Computed values

When wurtzite Si0.5Ge0.5 is calculated with PBEsol, the longitudinal sound velocity v_l (polycrystalline) is 6.321 km s⁻¹, the v_t (polycrystal) is 3.803 km s⁻¹ and the Debye temperature (elastic) is 452.4 K. We ran PBE on In4NPAs2 (Pm) (Pm order with 62% unlike pairs) and found that its atomic volume is 24.9 A^3/atom. When Hg6S5Se (P3m1) is calculated with TASK (remark: doubtful: the gap is so narrow that the bands may be inverted), the hole effective mass (harmonic mean over directions) is 0.150 m₀. When In4YSc3N8 (P3m1) ((11-20) plane strained biaxially by -1%) is calculated with r²SCAN, the hole effective mass (harmonic mean over directions) is 1.558 m₀, the strain energy is 1.710 meV/atom and the direction-averaged in-plane stress σ_ip (positive for tension) is -1.568 GPa. When HfSi7C8 (P3m1) is calculated with PBEsol, the hole effective mass (harmonic mean over directions) is 0.824 m₀. We ran LDA on Ba2SnTiO6 (Fm-3m) and found that its calculated electronic band gap is 2.85 eV. When a 2D sheet of WReS3Se (+1.5% in-plane uniaxial strain perpendicular to the shortest lattice vector) is calculated with PBE, the lattice parameter a is 3.171 Å, the b lattice parameter is 5.641 Å, the mean NN distance is 2.424 Å, the separation of the outermost nuclei along the surface normal is 3.420 Å, the smallest first-neighbour distance of selenium is 2.521 Å and the maximum first-shell bond length around selenium is 2.543 Å. We ran RPBE on V2Se8I (I422) (-0.75% uniaxial strain along [110]) and found that its atomic volume is 29.0 A^3/atom. When LiNiOF (P4/nmm) is calculated with r²SCAN, the maximum local spin moment is 1.690 Bohr magnetons. We ran PBE on CoNi3Si4 (Pmc2_1) ((001) plane strained biaxially by +2.4%) and found that its electronic density of states near the Fermi level (within about 0.4 eV) is 0.321 states/eV per atom, its strain energy is 8.745 meV/atom and its direction-averaged in-plane stress σ_ip (positive for tension) is 4.947 GPa. When Bi2FeScO6 (P4/mmm) is calculated with PBEsol (remark: without LO-TO splitting), the top zone-centre optical mode is 717 cm^-1. We ran PET-OMat-S (machine-learned potential) on CoPtNi6 (P4/mmm) and found that its enthalpy of formation is -0.03 eV per atom. When LaPb2TaO6 (C2/m) ((001) plane strained biaxially by -2.4%) is calculated with MACE-MPA-0 (machine-learned potential), the atomic volume is 15.6 A^3/atom. We ran LDA on ordered Si0.5Ge2.5N4 (Pm) and found that its average electron effective mass is 0.30 m₀. When ordered W0.25Mo0.75Se2 (P-6m2) is calculated with r²SCAN, the calculated electronic band gap is 0.97 eV. When Ni2CuSn (Fm-3m) (-2.4% uniaxial strain along [111]) is calculated with PBE, the electronic density of states near the Fermi level (within about 0.2 eV) is 0.555 states/eV per atom, the mean Fermi speed is 6.089 10⁵ m/s, the strain energy is 5.956 meV/atom and the longitudinal stress in uniaxial tension (+) or compression (−) is -6.114 GPa. When akimotoite (MgSiO3) (R-3) is calculated with HSE06@PBE, the calculated smallest valence-to-conduction band gap at the same k-point is 7.758 eV. Measurements on MgSiO3 (enstatite, Pbca) find a band gap of 8.8 eV (300 K, normal-incidence specular reflectance). When CsNiCl3 (P63/mmc) (+1.2% uniaxial strain along [0001]) is calculated with PBEsol, the magnetic moment per atom is 0.40 μB/atom. When ordered Ge0.75Si0.25 (P-6m2) (+2% [0001] uniaxial strain) is calculated with PET-OMAD-S (machine-learned potential), the atomic volume is 22.3 A^3/atom. When Sr2RuPbO6 (P4/mmm) is calculated with PBE, the enthalpy of formation is -1.65 eV per atom. When BPS4 (I222) is calculated with PBEsol+D3 (remark: without LO-TO splitting), the top zone-centre optical mode is 742 cm^-1. When Ta2Nb2AsP3 (Cm) is calculated with r²SCAN (remark: doubtful), the electronic density of states near the Fermi level (within about 0.2 eV) is 0.118 states/eV per atom. We ran PBE+D3(BJ) on Bi3SbS6 (R3m) and found that its hole effective mass (harmonic mean over directions) is 0.339 m₀. We ran LDA on Mg2SnSiN4 (I-4) (+1.5% uniaxial deformation along [100], cell otherwise fixed) and found that its strain energy is 1.838 meV/atom and its longitudinal stress in uniaxial tension (+) or compression (−) is 3.512 GPa.